Simulation summary

When Se_{As} in AsP2Rb2 (Fmmm, #69) (1 in 6) is calculated with PBEsol (remark: doubtful), the net spin magnetisation per cell is 0.291 Bohr magnetons and the maximum local spin moment is 0.028 Bohr magnetons. When the (100) face of Fe2NiPd (I4/mmm, #139) (9.0 Å film) is calculated with r2SCAN, the density of states N(E) averaged over approximately EF ± 0.2 eV is 0.698 states/eV per atom, the spin polarization near the Fermi level is -57.05 % and the maximum local spin moment is 3.326 Bohr magnetons.